First-principles data

r2SCAN predicts that Cu3Ag2Ga8 in P2/m has a free-carrier plasma energy without interband screening of 6.57 eV, a minimum unscreened plasma energy over polarizations of 6.02 eV, a lowest plasmon excitation energy of 13.68 eV, a −ε1/ε2 at 633 nm of 0.78, a solar absorptance αs (opaque) of 23 % and a visible transmittance T_vis at a film thickness of 10 nm of 14 %.
r2SCAN predicts that HgPdTeO6 in P-31c has an energy above the hull (EAH) of 0.0 meV per atom, a cohesive energy (E_coh) of 3.39 eV/atom, a theoretical density of 7.63 g/cm3 and a formation energy E_f calculated with spin–orbit coupling (SOC) of -0.729 eV/atom.
r2SCAN predicts that K3Y(PO4)2 in P-3m1 has a conduction-band effective mass parallel to the ab plane of 0.52 m₀ and an electron effective mass along [001] of 0.50 m₀.
r²SCAN shifted to the HSE06 gap gives K3Ac3NpO8 in R-3m a direct optical absorption onset E_onset at 1 μm⁻¹ of 2.94 eV, a calculated excess of the optical onset over the energy gap of 0.04 eV, a direct optical absorption onset E_onset at 10 μm⁻¹ of 5.71 eV, a linear absorption coefficient (direct transitions, 589 nm) of 0.00 per μm and a theoretical maximum power conversion efficiency of a 0.5 μm thick solar cell from direct absorption of 3.2 %.